{"compound": "slab model of the monoclinic ZrO2 (100) surface (P21/c, free-standing, 4 cation layers)", "system": "bare", "method": "one-shot HSE06 on r²SCAN+rVV10 orbitals and geometries", "remark": "not checked against measurements; the k-mesh can miss a band edge", "ionization energy averaged over both surfaces [eV]": 8.27, "χ (mean of both faces) [eV]": 3.12, "calculated energy gap (counting any surface states) [eV]": 5.15}
{"compound": "slab model of the monoclinic HfO2 (011) surface (P21/c, free-standing, 5 cation layers)", "system": "bare", "method": "r²SCAN+rVV10", "remark": "not checked against measurements; the k-mesh can miss a band edge", "surface ionization potential on the side where the vacuum level lies higher [eV]": 6.56, "IP (surface with the lower vacuum level) [eV]": 5.98, "electron affinity (E_vac − E_C), higher-E_vac face [eV]": 2.44, "lower-vacuum-level-side electron affinity [eV]": 1.86, "calculated energy gap (counting any surface states) [eV]": 4.12}
{"compound": "slab model of the monoclinic Hf0.5Zr0.5O2 (001) surface (P21/c, free-standing, 6 cation layers)", "system": "Hf and Zr in alternate planes, with 1 × (O replaced by 2 F) on each face per 27 Å² cell", "method": "one-shot HSE06 on r²SCAN+rVV10 orbitals and geometries", "remark": "this method missed its lab check; the k-mesh can miss a band edge", "depth of the bulk valence band maximum below the higher of the two surface vacuum levels [eV]": 8.46, "ionisation energy from the bulk band edge (face with the lower vacuum level) [eV]": 8.38}